Simulation summary

wurtzite silicon carbide, at 6 GPa; GW (G0W0 from PBEsol); calculated smallest direct gap 5.043 eV [measured: SiC (3C, F-43m) at ambient pressure: smallest direct gap = 6.0 eV (298 K)]